First-principles data

Within ωB97M-V//ωB97X-D3(BJ), gaseous Ta(NtBu)(NMe2)2⁺ (cation of: (tert-butylimido)bis(dimethylamido)tantalum) is found to have a ground-state multiplicity of 1.
Within ωB97M-V//ωB97X-D3(BJ), gaseous B(vinyl)2⁻ (anion of: divinylboron) is found to have a ground-state multiplicity of 3.
Within ωB97M-V//PBE0-D3(BJ), gaseous SeMe is found to have a spin multiplicity of the ground state of 2.
Within ωB97M-V//PBE0-D3(BJ), gaseous Sn(NEt2)2 is found to have a spin multiplicity of the ground state of 1.
Within ωB97M-V//ωB97X-D3(BJ), gaseous MoCl2(CO)2 (name: dicarbonyldichloromolybdenum) is found to have a ground-state multiplicity of 3.
gaseous GeFI (name: fluoroiodogermylene) was studied in ωB97M-V//ωB97X-D3(BJ), where its ground-state multiplicity equals 1.
gaseous MoOCl2 was studied in ωB97M-V//PBE0-D3(BJ), where its spin multiplicity of the ground state equals 3.
Within ωB97M-V//ωB97X-D3(BJ), gaseous FeI(CO)2 (name: dicarbonyliodoiron) is found to have a ground-state multiplicity of 4.
Within ωB97M-V//ωB97X-D3(BJ), gaseous Re(NH2) (name: amidorhenium) is found to have a ground-state multiplicity of 5.
gaseous ReCp(CO)2(CNMe) (CNMe: methyl isocyanide) was studied in ωB97M-V//PBE0-D3(BJ), where its spin multiplicity of the ground state equals 1.
gaseous ZrEt⁻ (anion of: ethylzirconium) was studied in ωB97M-V//ωB97X-D3(BJ), where its ground-state multiplicity equals 3.
gaseous Ir(OAc)⁺ (cation of: (acetato)iridium) was studied in ωB97M-V//ωB97X-D3(BJ), where its ground-state multiplicity equals 2.
Within ωB97M-V//ωB97X-D3(BJ), gaseous TaH2F⁺ (cation of: fluorodihydridotantalum) is found to have a ground-state multiplicity of 2.
gaseous Bi(OtBu)⁺ (cation of: (tert-butoxo)bismuth) was studied in ωB97M-V//ωB97X-D3(BJ), where its ground-state multiplicity equals 2.
Within ωB97M-V//ωB97X-D3(BJ), gaseous PtCl(CO)2⁺ (cation of: dicarbonylchloroplatinum) is found to have a ground-state multiplicity of 1.
Within ωB97M-V//ωB97X-D3(BJ), gaseous Ru(O2CH)⁻ (anion of: (formato)ruthenium) is found to have a ground-state multiplicity of 5.